r2SCAN run on tetragonal GdSb2O4Cl in P4/mmm finished: formation energy = -2.21 eV per atom
LDA run on tetragonal RhCo3Ni2Ga6 in I4/mmm (remark: doubtful: it includes the strain energy of another functional's geometry) finished: formation energy = -0.42 eV per atom